Calculated properties

When L12 FeCu3 is calculated with r²SCAN (remark: not the ground state), the magnetization M is 0.74 μB per atom.
We ran r²SCAN on TiNb2TaC4 (P2/m) and found that its DOS near E_F (about ±0.4 eV) is 0.324 states/eV per atom.